{"compound": "FePtNi4", "space_group": "#156", "system": "-0.5% biaxial strain parallel to (0001)", "method": "DFT-PBEsol", "lattice parameter along the a axis [Å]": 2.548, "c lattice constant [Å]": 12.28, "mass density [g/cm3]": 11.68, "⟨dNN⟩ [Å]": 2.461, "shortest center-to-vertex distance in the Ni coordination polyhedron [Å]": 2.434, "longest center-to-vertex distance in the Ni coordination polyhedron [Å]": 2.672}
{"compound": "La3Ti2AlO9", "space_group": "#123", "system": "+2% biaxial strain in (100), no Poisson relaxation", "method": "DFT-r2SCAN", "electronic DOS in a window of about ±0.4 eV centered on the Fermi energy [states/eV per atom]": 0.356, "E(ε) − E(0) [meV per atom]": 13.38, "mean in-plane normal stress in the tension-positive convention [GPa]": 8.609}
{"compound": "ScGe2SbS5", "system": "two-dimensional (2D) nanosheet", "method": "DFT-PBE", "remark": "doubtful: the k-points may have missed a band edge, or a crossing of bands", "average electron effective mass [mₑ]": 1.38}
{"compound": "Zn5S2Se2Te", "space_group": "#160", "system": "+1.6% biaxial strain parallel to (10-10)", "method": "PET-MAD-S 1.6 (machine-learned potential)", "cell volume per atom [Å³/atom]": 23.0}